Simulation summary

Ru(0001) (clean surface), reaction BuCCH → C6H9* + H* (by C-H scission; BuCCH = 1-hexyne), A = 1.01 nm² per cell | r2SCAN+rVV10 | Bader charge of the reacting C atom at the transition state: -0.52 e | Bader charge of the reacting H atom at the transition state: -0.03 e
Si(100)-(2×1), with one H on each dimer atom, band of the rock of CH3 bonded to Si (the highest in wavenumber of 3 such; 3 modes per cell) at the reacting site after the step Si-H* + SiMe3Cl → Si-SiMe3* + HCl, 1.2 nm² cell | rev-vdW-DF2 (remark: the product may have lower forms) | intensity-weighted harmonic frequency ΣI_iω_i/ΣI_i: 833 1/cm
shandite-type In2Ni3S2, cell and coordinates from the r²SCAN meta-GGA | r2SCAN + spin-orbit coupling | average Fermi velocity: 4.08 ×10⁵ m/s
CH2CHCHCH2O* + O* → CH2CHCHCHO* + OH* on Ir(211) | rev-vdW-DF2 (remark: this method missed its lab check) | Ea relative to separately adsorbed reactants: 2.24 eV
gas-phase reaction TiCl3(NHEt) → TiHCl3 + HN=CHMe | PBE0-D3(BJ) | modulus of the imaginary harmonic frequency of the transition structure: 173 1/cm | breaking C-H bond length in the transition state: 1.987 angstrom | breaking Ti-N bond length in the transition state: 2.157 angstrom | d(Ti-H) of the forming bond in the transition state: 1.701 angstrom
a Se vacancy with added O near the interface of amorphous HfO2 on monolayer WSe2, 1.6 Å into the monolayer WSe2 from interface 1 | TASK (remark: one site in one model; one charge is only metastable; the same calculation in HSE06 missed its lab check) | trap energy above the valence band of 1L WSe2, 0/-2 transition: 1.99 eV
(O2)_i in a-InGaZnO4 (270 K/ps quench), EF = EC, O2 gas reference | HSE06 (relaxed in HSE06) (remark: a learned potential made the glass; not checked against measurements, and a related check on crystals missed; without dispersion) | standard deviation of the defect formation energy over void-adjacent sites (q = 0): 0.36 eV | standard deviation of the defect formation energy over void-adjacent sites (q = -1): 0.27 eV | standard deviation of the defect formation energy over void-adjacent sites (q = -2): 0.37 eV
splitting of chemisorbed SiBr2I2 into adsorbed SiBrI2 and a bromine adatom on Si-terminated Mo3Si(110) | rev-vdW-DF2 (remark: not checked against measurements) | reaction energy with each species adsorbed separately: -0.46 eV
adsorbed layer of SiCl on Si-terminated C54-TiSi2(111), in-plane cell area 1.36 nm² | r2SCAN+rVV10//rev-vdW-DF2 (remark: not checked against measurements) | ΔEf per adsorbate at θ = 0.7 nm⁻² (ref. SiH4(g), HCl(g), H2(g)): -0.91 eV | ΔEf per adsorbate at θ = 7.3 nm⁻² (ref. SiH4(g), HCl(g), H2(g)): -1.19 eV
metathesis reaction SiHCl3 + BH3 → SiH2Cl2 + BH2Cl in the gas phase | r2SCAN-D4//ωB97X-D3(BJ) (remark: not checked against measurements) | 298 K reaction enthalpy: -6.8 kJ/mol
reaction Rh(cod)* + O* → Rh* + cyclo[CH(O)CH2CH2CHCHCH2CH2CH]* on Rh(111), cod: 1,5-cyclooctadiene | harmonic transition-state theory on optB88-vdW//rev-vdW-DF2 (remark: the same calculation in rev-vdW-DF2 missed its lab check on barriers; a much lower path may exist; only an estimate, as no saddle converged) | log10 of the forward rate constant in site⁻¹ s⁻¹ at 200 °C and unit coverages: -14.4 | log10 of the forward rate constant in site⁻¹ s⁻¹ at 300 °C and unit coverages: -9.9 | log10 of the forward rate constant in site⁻¹ s⁻¹ at 400 °C and unit coverages: -6.7 | log10 kb (s⁻¹ per site, unit coverages) at 300 °C: 4.7
hydroxylated monoclinic HfO2(-111), with 2.3 terminal OH and 2.3 bridging OH per nm², surface Hf atom (bonded to 6 O, and to P of the adsorbate; 1.8 Å below the adsorbate-free surface's top heavy atom) beside intact adsorbed PH3, coverage 0.76 per nm² | PBEsol ΔSCF on r2SCAN+rVV10 geometries (remark: its lab check passed, but had no case like this; less sure for a transition metal in a compound) | Hf 4f7/2 core-level shift with respect to the substrate line: 0.09 eV
Al(EtCp)I2 adsorbed on Al/Co-terminated CoAl(110) | rev-vdW-DF2 (remark: this method missed its lab check on binding energies; a bond is so stretched that an adsorbate may be little more than its pieces; some starts fell apart, so it may be short-lived) | ΔG_ads (harmonic approximation, 200 °C, 10 Pa): -2.61 eV | ΔG_ads (harmonic approximation, 300 °C, 10 Pa): -2.28 eV | ΔG_ads (harmonic approximation, 400 °C, 10 Pa): -1.96 eV
Pd_ad on Si-terminated PdSi(011) (MnP prototype), without reconstruction, thermodynamically most stable termination | RPBE (remark: not checked against measurements; this ideal face wouldn't be stable in equilibrium) | effective energy of formation at 300 °C with respect to the bulk stoichiometric crystal: 0.95 eV
Ge(OSiH3)2(SiH3)-SiH3 + H2O2 reaction in water (Ge–Si bond oxidation, cluster model of SiGe under native oxide), stepwise oxidative pathway, 1 M etchant, 3 added explicit waters | r2SCAN-D4/SMD//B3LYP-D4 (remark: this method missed its lab check; ωB97M-V's barriers for Ge and SiGe are far above those from measured etch rates) | overall free-energy barrier ΔG‡ (25 °C, largest climb from the reactants or any earlier minimum): 76.4 kJ/mol | log10 of the reaction rate per bond in 1/s from the Eyring equation at 25 °C with 1 M etchant: -0.6
5-layer WS2 with AbA CaC AbA CaC AbA stacking, stacking sequence read from the bottom up, capital letters denote anions | HSE06 on r2SCAN+rVV10 geometries (remark: not checked against measurements) | valence band maximum at the Γ point with respect to the top-surface vacuum level: -5.546 eV | fraction of the VBM state localized on layer 1 from the bottom: 6 % | fraction of the VBM state localized on layer 2 from the bottom: 25 % | fraction of the VBM state localized on layer 3 from the bottom: 40 % | fraction of the VBM state localized on layer 4 from the bottom: 25 % | fraction of the VBM state localized on layer 5 from the bottom: 6 %
cubic Laves phase PbAu2, cell and coordinates from the r²SCAN meta-GGA | HSE06 + Boltzmann transport with a constant relaxation time (remark: the same calculation in r2SCAN missed its lab check on Hall coefficients for a constant mean free path) | ordinary low-field Hall coefficient RH at 295 K (negative for electrons): -13.1 ×10⁻¹⁰ m³/C
hydrogen-free a-SiOC containing 9 at.% carbon (Si42C10O64 cell), reaction Si-C + HF → Si-F + H-C of one molecule with one Si-C bond, at one 2.05 Å bond picked for a low transition state, with the attacked Si bonded to 2 O and 2 C, and the leaving C to 4 Si at angles of 100°, 101° and 113° to the bond, before the molecule comes | r2SCAN+rVV10 (remark: the glass is a bond-switching model) | Bader effective charge of the Si being attacked: 2.95 e | net Bader charge on the departing C: -2.66 e
gaseous bis(tert-butylimido)bis(dimethylamido)molybdenum (Mo(NtBu)2(NMe2)2), N atom (bonded to 2 C and Mo; one of 2 alike), in the isolated-molecule limit | RPBE ΔSCF on r2SCAN+rVV10 geometries (remark: its lab check passed, but lacked some of these elements) | N 1s ionization potential (IP, relative to vacuum, aligned to one experimental line): 403.00 eV | N 1s BE shift from N with 3 bonded H neighbors in NH3 vapor: -2.52 eV
Ruddlesden-Popper Sr4Ti3O10, (001) film clamped to the lattice of SrVO3, space group Cmce, the ideal Ruddlesden-Popper cell's axes a ≤ b, single domain at 0 K and fixed strain | r2SCAN+rVV10 with PBEsol's Born charges and ε∞ (remark: this method missed its lab check) | secant permittivity along the film normal between ±1 MV/cm: 50.0 | through-thickness polarization induced by a 1 MV/cm field: 4.33 μC/cm² | energy-storage density W at 1 MV/cm normal to the film: 2.14 J/cm³
gas-phase reaction Ru(CO)4(NMe3) → Ru(CO)3(NMe3) + CO | r2SCAN-D4//PBE0-D3(BJ) (remark: this method missed its lab check) | BDE_298: 131.9 kJ/mol
HfN(100) surface step HfNBr2(a) → HfBr2(a) + N(a) (Hf/N-terminated face) | harmonic transition-state theory on optB88-vdW//rev-vdW-DF2 (remark: the same calculation in rev-vdW-DF2 missed its lab check on barriers; the program warned about an electronic state) | decadic logarithm of the forward rate coefficient in s⁻¹ at 200 °C: -19.5 | decadic logarithm of the forward rate coefficient in s⁻¹ at 300 °C: -13.8 | decadic logarithm of the forward rate coefficient in s⁻¹ at 400 °C: -9.9 | log10 kb (s⁻¹ per site, unit coverages) at 300 °C: 6.7
zinc blende AlP (F-43m), boron at an interstitial site (B_i), chemical potentials referenced to the elemental phases | r2SCAN with HSE06 band edges (remark: a lower state may be missing; not checked against measurements) | defect formation energy with EF halfway between the VBM and CBM: 3.98 eV | thermodynamically stable charge state at EF = E_VBM + Eg/2: 1 e
Al(CH3CH(CH2)CH3)(N(CH3)2) adsorbed on Al/Sc-terminated Al3Sc(111) | RPBE//rev-vdW-DF2 (remark: the same calculation in rev-vdW-DF2 missed its lab check) | formation energy (reference phases: Al(s), CH4(g), NH3(g), H2(g)): 4.77 eV
the gas-phase dissociation WF3Cl3 → WF2Cl3 + F | B2GP-PLYP-D3(BJ)//ωB97X-D3(BJ) (remark: not checked against measurements) | energy required to break the bond at T = 0 K: 4.17 eV
T-phase (P42/nmc) ZrO2 (100) film with 8 layers of metal ions and vacuum on both sides, indices based on a 3.6 × 3.6 × 5.2 Å unit cell, -1.5% in-plane biaxial strain, no adsorbates | one-shot HSE06 on r2SCAN+rVV10 orbitals and geometries (remark: not checked against measurements; the film left that phase as it relaxed, and what it became depends on the search) | slab excess energy over the equally strained bulk, divided by the combined area of both faces: 1.180 J/m² | formation energy from unstrained monoclinic (P21/c) bulk: 442.5 meV per cation
Co substituting for Al at the Σ5 (310)[001] symmetric tilt grain boundary in CsCl-type NiAl, substituting on the most compressed Al site, one solute atom per 0.78 nm² | r2SCAN meta-GGA (remark: not checked against measurements) | segregation energy relative to a substitutional site in bulk NiAl (negative = favorable segregation): 0.09 eV
fluorinated rutile SnO2(110) (9.3 F/nm²), reaction SnH* + F* + H2(g) → SnH2* + HF(g) at a top Sn atom (originally bonded to 5 O and 1 F), surface area of 1.29 nm² per cell | rev-vdW-DF2//r2SCAN+rVV10 (remark: not checked against measurements; a state may be metastable; sensitive to the slab's thickness) | reaction energy of the ligand uptake step: 2.25 eV
isolated neutral Na–Sb atom pair, b = 0 trajectory on the lowest electronic state found, as a function of relative translational energy | scalar-relativistic ωB97M-V (remark: not checked against measurements) | minimum interatomic separation R_min in a collision at 1 eV: 2.115 angstrom | minimum interatomic separation R_min in a collision at 3 eV: 1.929 angstrom | minimum interatomic separation R_min in a collision at 10 eV: 1.592 angstrom | minimum interatomic separation R_min in a collision at 30 eV: 1.280 angstrom | minimum interatomic separation R_min in a collision at 100 eV: 0.996 angstrom | minimum interatomic separation R_min in a collision at 300 eV: 0.756 angstrom
amorphous phase of In-Ga-Zn-O with 2:1:1 cation stoichiometry, O atom (bonded to 2 In, 1 Ga and 1 Zn; 3.36 Å from the defect) at interstitial H (charge -1; as H on metal; nearest metals In at 1.8 Å, In at 2.3 Å, Zn at 2.4 Å, Zn at 3.0 Å and Zn at 3.1 Å) | r2SCAN meta-GGA (remark: such values missed their lab check; a learned potential made the glass; usually not the lowest form at this charge; the sign means little, as η is near 1) | oxygen-17 quadrupolar coupling C_Q: -1.37 MHz | electric-field-gradient (EFG) asymmetry η: 1
(0001)-oriented WZ AlN between two shorted SrNbO3(001) electrodes terminated by SrO planes, cubic-phase perovskite SrNbO3 strained onto a film of 8 cation planes, atomically abrupt contacts, single-domain state | r2SCAN+rVV10 (remark: not checked against measurements; the electrode is strained by up to 5.7%; an electrode reconstructed; sensitive to spin) | normal component of the electric field within the film (negative if directed against the polarisation): -18.3 MV/cm
cubic CoSi (P213), unsupported (111) film with a thickness of 1.27 nm, made, thickness: 20 atomic layers, surfaces: nonequivalent, top termination: Co, cut 0.71 Å above the next Si layer | RPBE on rescaled r2SCAN geometries (remark: not checked against measurements) | energy ΔE above the bulk crystalline phase (T = 0 K): 0.225 eV per atom | surface excess energy based on nominal area at 0 K: 2.10 J/m²